Calculated properties

Calculations on CuSe$_{2}$ (010)/Sm$_{2}$O$_{2}$S (01-11) with r²SCAN+rVV10 yield a shortest nearest-neighbor distance across the interface of 2.73 Å and an interface dipole Δ of 0.20 eV.

With r²SCAN+rVV10, we obtain for P63/mmc Ti(10-11) on I-42d CdSiAs2(110) a shortest nearest-neighbor distance across the interface of 2.43 Å and an interface dipole Δ of -0.37 eV.